Simulation summary

r2SCAN+rVV10 predicts that the etch step HCl(g) → Cl (on 1 Hf) + H (on 1 O), with the surface's H-O formed, and O-H parted (HCl splitting its H-Cl bond, starting over Hf and O) on hydroxylated monoclinic HfO2(-111) (2.3 terminal OH nm⁻², 2.3 bridging OH nm⁻²) (A = 1.31 nm² per surface cell) has a ZPE correction to E_ads before reaction of 0.06 eV and a change in zero-point energy from the separated reactants to the product of 0.17 eV. rev-vdW-DF2 gives *IrCl3 → *IrCl2 + *Cl on CO*-precovered Ir(111), 7.8 CO* nm⁻² (lateral cell area: 1.03 nm²) (remark: this method missed its lab check on clean surfaces' barriers; the layer rearranges into a higher form than its reference, and a lower one may exist) an activation energy (E_a) relative to the adsorbed reactant state of 0.50 eV, an energy of the activated complex relative to the reactant in the gas phase of -2.89 eV and an E_TS(covered) − E_TS(clean), both relative to the gas phase of 1.44 eV. RPBE + harmonic transition-state theory on rescaled r2SCAN geometries and vibrations gives Cl_i diffusion in cubic Al2Pt (No. 225) (resting configuration: Cl substitutes for Pt and expels it, in 1 bar HCl + 1 bar H2, ideal dilute solution without compound formation) (remark: not checked against measurements; the lowest interstitial has a host atom off its site, which may take a high barrier to reach; in the undisturbed crystal it would dissolve less, bind to vacancies much more strongly and perhaps move faster; an unconverged hop may be higher; reaching this path from the most stable site may cost more) a log₁₀ of the permeability Φ (atoms m⁻¹ s⁻¹) at 100 °C of -31.9, a log₁₀ of the permeability Φ (atoms m⁻¹ s⁻¹) at 400 °C of -9.7 and a log₁₀ of the permeability Φ (atoms m⁻¹ s⁻¹) at 800 °C of 0.7. PBEsol on HSE06 geometries gives a vacancy–tin defect pair (VSi–SnGe) in zinc-blende Si0.5Ge0.5 (No. 216) (an ordered alloy, charge +1, spin 1/2, about Cs symmetry, nucleus: Si with 4 Ge at 2.40 Å, 6.09 Å from the atom with the most spin, mean of 2 alike) (remark: sensitive to the k-mesh) a spin density integrated over the atom's Voronoi cell of 0.013 electrons. HSE06 ΔSCF on r2SCAN+rVV10 geometries predicts that a W atom (in F5W; bonded to 5 F, and to 2 O of the surface) of reacted WF6 (split into F5W (on Al and O) and F (on Al)) on bare amorphous Al2O3 (coverage 0.90 per nm²) (remark: its lab check passed, but had no case like this; one small patch, and a learned potential made the glass; its calibration, in a metal, may not carry over; other products may be lower; less sure, as electrons probably drifted into a level that the hole pulls down; functionals disagree widely; less sure for a transition metal in a compound) has a W 4f7/2 binding energy (referenced to the vacuum level of the adsorbate-free surface, calibrated to one measured line) of 43.89 eV. r2SCAN+rVV10 predicts that a Cl atom (bonded to Al; one of 2 alike) of intact adsorbed AlMeCl2 on SiO2(101) (α-cristobalite, OSiMe3: 2.4 nm⁻², OH: 2.4 nm⁻²) (coverage 0.61 × 10¹⁴ cm⁻²) (remark: one of several forms of this termination) has an internuclear distance of the chlorine-aluminum bond of 2.13 Å and a height h above the top non-H atom of the adsorbate-free slab of -2.3 Å. r2SCAN on HSE06 geometries gives a vacancy–aluminum defect pair (VO–AlLa) in A-type La2O3 (charge -2, spin 1, on the O site with 4 La at a mean 2.39 Å, about C1 symmetry, nucleus: La with 7 O at 2.32 to 2.73 Å, 6.76 Å from the atom with the most spin) (remark: the ground state is unsure; probably depends on the cell's size) a spin density integrated over the atom's Voronoi cell of 0.011 electrons. RPBE ΔSCF on r2SCAN+rVV10 geometries gives a C atom (in C12H30MoN4; bonded to N and 3 C; one of 2 alike) of reacted Mo(NtBu)2(NMe2)2 (split into C10H24MoN3 (on W) and C2H6N (on W)) on W(110) (clean surface) (coverage 0.67 × 10¹⁴ cm⁻²) (remark: not checked against measurements; other products may be lower) a core-level C 1s binding-energy shift (relative to C bonded to N and 3 C in gaseous Mo(NtBu)2(NMe2)2, after adding the adsorbate-free surface's work function) of -0.38 eV. LAK on r2SCAN geometries gives a Zn atom (bonded to 3 O; to 4 O without the defect; 1.94 Å from the defect) at an O vacancy holding one H (charge -1; as H on metal; the missing O was bonded to 1 In, 1 Ga and 2 Zn; nearest metals Ga at 1.7 Å, Zn at 1.9 Å, Zn at 1.9 Å, In at 2.6 Å and Ga at 3.2 Å) in amorphous indium gallium zinc oxide with an atomic ratio of In:Ga:Zn = 4:2:3 (remark: such values missed their lab check; a learned potential made the glass; metals trap two of the electrons, and in HSE06 such forms are almost never as stable as charge +1) an electric quadrupole interaction constant C_Q(⁶⁷Zn) of 27.8 MHz. DFT-r2SCAN predicts that vacancy-mediated lithium diffusion in hexagonal NbB2 (No. 191) (replacing niobium, with a niobium-site vacancy as its partner) (remark: not checked against measurements; the ideal crystal is unstable in this method) has a solute–vacancy binding enthalpy at 0 K (positive when the pair is bound) of 0.02 eV. HSE06 on r2SCAN geometries predicts that an O atom (neighbours Ga at 1.83 Å (which has 4 O), Zn at 1.89 Å (4 O), Zn at 1.90 Å (4 O); 2.83 Å from the defect) at an O vacancy holding one H (charge +1; as H on metal; the missing O was bonded to 2 Ga and 1 Zn; nearest metals Ga at 1.7 Å, Zn at 3.0 Å, Ga at 3.0 Å, Ga at 3.2 Å and Ga at 3.5 Å) in amorphous gallium-zinc oxide (2:1 Ga:Zn) (remark: such values missed their lab check; a learned potential made the glass; includes a lasting rearrangement of the glass) has a ¹⁷O quadrupolar coupling constant C_Q of 3.60 MHz and a quadrupole asymmetry parameter η of 0.85. DD-r2SCAN gives N on P's site next to a vacancy of Ga in zinc-blende GaP (F-43m) (in its lowest form at each charge) (remark: not checked against measurements) a trace of the relaxation volume tensor for q = -2, E_F at the VBM of -23.0 Å3, a V_rel (q = -2, E_F = CBM) of -17.3 Å3, a minimum dE_f/dε over defect orientations for biaxial tensile strain in the (001) plane, q = -2, E_F at the VBM of 123 meV/%, a max. slope of formation energy vs. (001) biaxial tensile strain across orientational variants of the defect, q = -2, E_F = VBM of 162 meV/%, a rate of change of the formation energy with uniaxial-stress tensile strain along [110], q = -2, Fermi energy at the valence band edge, lowest value over orientations of 34 meV/% and an upper limit over orientations of the formation energy vs. tensile strain slope, uniaxial stress along [110], charge -2, Fermi energy at the valence band edge of 125 meV/%. B3LYP-D4/C-PCM gives the rupture of the Si–N linkage of Si(NHSiH3)(OH)2-NHSiH3, a molecular model of silicon nitride, by HF together with H3PO4 in aqueous medium (reactants plus 3 explicit H2O, preformed etchant complex conc. 1 M, associative mechanism) (remark: this method missed its lab check; ωB97M-V's Si-N barriers are far below those from measured etch rates) a free-energy increase ΔG at 25 °C between the two states identified by ωB97M-V as setting the barrier of 35.2 kJ mol⁻¹. rev-vdW-DF2 with spin-orbit coupling predicts that a 4-layer GaS stack in AbbA BccB CbbC AccA stacking order (stacking sequence read from the bottom up, capital letters denote anions) (remark: not checked against measurements) has an average electrostatic potential at the atoms of layer 2 relative to those of layer 1 (layers numbered from the bottom) of -7.8 mV, an average electrostatic potential at the atoms of layer 3 relative to those of layer 2 (layers numbered from the bottom) of 0.0 mV and an average electrostatic potential at the atoms of layer 4 relative to those of layer 3 (layers numbered from the bottom) of 7.8 mV. HSE06 on r2SCAN geometries predicts that an H atom (neighbours Ga at 1.59 Å (which has 3 O), In at 2.16 Å (5 O); nearest O at 2.31 and 2.36 Å) at an O vacancy with one H 2.7 Å away (charge 0; as H on metal; the missing O was bonded to 2 In and 2 Ga; the metals nearest to the vacant site are In at 1.9 Å, Ga at 2.1 Å, In at 2.2 Å, Ga at 2.5 Å and Ga at 3.6 Å) in amorphous indium-gallium oxide (2:1 In:Ga) (remark: a learned potential made the glass; this form is never the stable one in HSE06) has a local s spin magnetization inside the PAW sphere of 0.020 electrons. r2SCAN on HSE06 geometries predicts that a vacancy–aluminum defect pair (VO–AlSi) in zircon (ZrSiO4) (charge +2, spin 1/2, about C1 symmetry, nucleus: Si with 4 O at 1.61 to 1.68 Å, 3.31 Å from the atom with the most spin) has a spin density integrated over the atom's Voronoi cell of 0.000 electrons. rev-vdW-DF2 gives the band of the antisymmetric deformation of CH3 bonded to N (4 modes per cell) at the reacting site after the step SiMe3(NMe2) → SiMe3* + NMe2* on bare Cu(110) (1.1 nm² cell) (remark: not checked against measurements; the product may have lower forms) an infrared band strength per cell for out-of-plane polarisation of 2.1 km/mol. HSE06 on r2SCAN geometries predicts that an extra W atom in FSG dielectric (SiOF) (7% F) (defect charge 0, ensemble average over cells) (remark: not checked against measurements; the glass is a bond-switching model; a lower path may be missing; an electronic state is unsure) has a ΔE‡ for 10 Å migration from the lowest-energy site of 2.81 eV. G0W0@ωB97X-D3(BJ)//ωB97X-D3(BJ) gives gaseous La(iPrCp) (name: (isopropylcyclopentadienyl)lanthanum) (remark: not checked against measurements; a ground state's spin is unsure; spin-contaminated) an electron binding energy of occupied level 13, numbered downward from the highest with degenerate levels taken together of 17.4 eV, an electron binding energy of occupied level 14, numbered downward from the highest with degenerate levels taken together of 17.8 eV, an electron binding energy of occupied level 15, numbered downward from the highest with degenerate levels taken together of 19.5 eV, an electron binding energy of occupied level 16, numbered downward from the highest with degenerate levels taken together of 22.1 eV, an electron binding energy of occupied level 17, numbered downward from the highest with degenerate levels taken together of 22.1 eV and an electron binding energy of occupied level 18, numbered downward from the highest with degenerate levels taken together of 24.4 eV. r2SCAN with HSE06 band edges gives strontium at the niobium position (SrNb) in B-Nb2O5 (growth conditions chosen to minimise the dopant's formation energy, chemical potentials of -6.87 eV (Sr) and -7.36 eV (Nb) referenced to the elements) (remark: not checked against measurements) a defect formation energy at the valence band maximum (q = -3) of 10.69 eV and an E_form (E_F at midgap) of 4.60 eV. DFT-r2SCAN gives an O atom (bonded to 1 In and 2 Ga; 2.34 Å from the defect) at an O vacancy holding two H (charge +2; as one H on metal and a hydroxyl; the missing O was bonded to 1 In and 2 Ga; nearest metals Ga at 1.9 Å, In at 2.2 Å, Ga at 2.5 Å, Ga at 2.8 Å and Ga at 3.6 Å) in amorphous indium-gallium oxide (1:2 In:Ga) (remark: such values missed their lab check; a learned potential made the glass) a ¹⁷O quadrupolar coupling constant C_Q of 5.59 MHz and a quadrupole asymmetry parameter η of 0.79. optB88-vdW//rev-vdW-DF2 gives HCOO on ruthenium(0001) with a chd precoverage of 1.3 per nm² (1.59 nm² cell, chd: 1,3-cyclohexadiene) (remark: the same calculation in rev-vdW-DF2 missed its lab check on clean surfaces; the search may have missed a lower arrangement of the layer; the clean surface's cell may differ in width) a ΔE_ads relative to the clean surface (positive = weaker adsorption) of -0.07 eV. transition-state theory on rev-vdW-DF2//r2SCAN+rVV10 gives the ligand transfer O* + COF2 → O-COF* + F*, which hands F to a top Sn atom (originally bonded to 5 O) on pristine rutile SnO2(110) (A = 1.29 nm² per surface cell) (remark: not checked against measurements; a barrierless path may exist; a higher saddle may lie on the way; sensitive to the slab's thickness; the saddle covers only a later part of the step) a common logarithm of the reaction frequency per free site in s⁻¹ at 350 °C, gas supplied at 1 Torr of 4.2, a log10 of the rate constant (s⁻¹) from the adsorbed state at 150 °C of 4.6, a log10 of the rate constant (s⁻¹) from the adsorbed state at 250 °C of 6.1 and a log10 of the rate constant (s⁻¹) from the adsorbed state at 350 °C of 7.2. RPBE//rev-vdW-DF2 gives bond scission in adsorbed SiF2I2 yielding SiF2I* + I* on the Ni/Si termination of NiSi(010) (Miller indices for b < a < c) (remark: the reactant is unbound in this method, so this means little) an activation energy (E_a) relative to the adsorbed reactant state of 0.19 eV.